Calculated properties

Within a learned potential, Reuss's bound at 300 K, on a structure that the potential relaxed and DFT didn't, MgIrGe in Pnma is found to have a MLIP-predicted bulk modulus (Reuss average) at room temperature of 131.7 GPa.

Within r2SCAN, BaSbO3 in Fm-3m is found to have a crystal density of 6.68 g/cm^3, a formation energy with respect to competing phases of 70 meV/atom and a cohesive energy E_c of 4.82 eV/atom.

LuPb3 in Pm-3m was studied in r2SCAN, where its cell volume per atom equals 28 Å3/atom.

Within r2SCAN+rVV10, LiAlCl4 in I-4 is found to have a magnetization M of 0.0 μB per atom.

In experiments on TlSbS2 (P-1), the smallest direct gap is 1.69 eV (300 K, reflectivity). TlSbS2 in Pm (start: r²SCAN) was studied in G0W0 from r2SCAN, where its min. E_g^dir (G0W0, r2SCAN start) equals 1.26 eV and its G₀W₀/r²SCAN gap difference E_g(direct) − E_g(fundamental) equals 0.13 eV.

Within r2SCAN, NaSi3BO8 in P-1 (remark: without LO-TO splitting) is found to have a highest Γ-point phonon frequency of 1176 cm^-1.

Within r2SCAN+rVV10, from the optical spectrum, Y2HS2 in P4/nmm is found to have a plasma frequency of the Drude term of 3.53 eV.

Within r2SCAN, PaRh3Be in Pm-3m is found to have a formation energy of -0.8 eV/atom.

Within HSE06, KCaH3 in Pm-3m is found to have a theoretical E_gap of 4.5 eV.

Within HSE06, Rb3NaGe4 in Cc is found to have a theoretical smallest direct band-gap energy E_g,dir of 1.62 eV.

PtCuIn3Sn in R3m was studied in r2SCAN+rVV10, where its planar-surface α_s equals 28 % and its −Re(ε)/Im(ε) at a wavelength of 800 nm equals 1.03.

CsNi2Sb2 in C2/m (non-spin-polarized) was studied in r2SCAN, where its crystal density equals 5.97 g/cm^3, its cohesive energy E_c equals 3.32 eV/atom and its N(E_F) equals 0.397 per eV per atom.

Within rev-vdW-DF2, at 0 K, by one route, tetragonal SnF2 is found to have a spontaneous polarization of 0.0 μC cm⁻².

GaSbO4 in P21212 was studied in r2SCAN, where its CBM effective mass equals 0.25 m0.

ScSbTe in P4/nmm was studied in PBEsol, where its ρ(300 K) for 8 nm × 8 nm wire equals 46.7 uOhm cm.

Experimentally, SrF2 (Fm-3m) has an electronic permittivity of 2.07 (fluorite). Within r2SCAN, cubic SrF2 is found to have a high-frequency dielectric constant of 2.16, a wavenumber of the lowest optical phonon at the Γ point of 221 cm^-1, a maximum phonon frequency ω_max at Γ (with NAC) of 388 cm^-1 and an average frequency of the IR-active modes of 221 cm^-1.

Th2O2Te3 in P4mm was studied in PBEsol, where its formation energy equals -2.1 eV/atom.

cubic Rb2SnBr6 was studied in r2SCAN+rVV10, where its crystal density equals 4.30 g/cm^3, its formation energy with respect to competing phases equals -103 meV/atom and its cohesive energy E_c equals 2.96 eV/atom.

Ca3Mg3Pd2Pt in P-62m was studied in r2SCAN, where its intrinsic resistivity at 300 K equals 11 uOhm cm.

Within HSE06, KInS2 in I-42d is found to have a theoretical smallest direct band-gap energy E_g,dir of 2.94 eV.

Ca2CuO3 in Immm was studied in rev-vdW-DF2, where its formation energy equals -2.4 eV/atom.

Within r2SCAN+rVV10, (BrCl)2(BrF3) in P1 is found to have a cell volume per atom of 23 Å3/atom.

Within r2SCAN, PaSi3 in Fm-3m (non-spin-polarized) is found to have a cell volume per atom of 18 Å3/atom.

Within r2SCAN+rVV10, LiTlBi2 in P4/mmm is found to have a magnetization M of 0.0 μB per atom.